Calculated properties

SevenNet-l3i5 (machine-learned potential) run on Cu3Pb3Se5Te (P3m1) (remark: without LO-TO splitting) finished: highest zone-center phonon frequency = 151 cm⁻¹
PET-MAD-S 1.6 (machine-learned potential) run on trigonal Zn2SnPbW2O12 (No. 147) (remark: without LO-TO splitting) finished: highest zone-center phonon frequency = 836 cm⁻¹
PBEsol run on tetragonal Ir5Cu (No. 123) (remark: without LO-TO splitting) finished: highest zone-center phonon frequency = 240 cm⁻¹
HSE06 run on BaIn6Si2 (P4/mmm) (remark: without LO-TO splitting) finished: highest zone-center phonon frequency = 394 cm⁻¹
r2SCAN run on monoclinic In2BAl5N8 (No. 8) (remark: without LO-TO splitting) finished: highest zone-center phonon frequency = 874 cm⁻¹
rVV10 run on triclinic C28H30O2S2 (No. 2), P = 3 GPa (remark: doubtful: the cell isn't fully relaxed; without LO-TO splitting) finished: highest zone-center phonon frequency = 3150 cm⁻¹
PET-OMat-S (machine-learned potential) run on monoclinic InFeGaF6 (No. 5) (remark: without LO-TO splitting) finished: highest zone-center phonon frequency = 468 cm⁻¹
EAM (force field) run on trigonal Ta2WMoCo8 (No. 156) (remark: without LO-TO splitting) finished: highest zone-center phonon frequency = 411 cm⁻¹